DFT results

r²SCAN predicts that Mg2NbN3 (Cmc21) has a net moment of 0.00 μB per atom.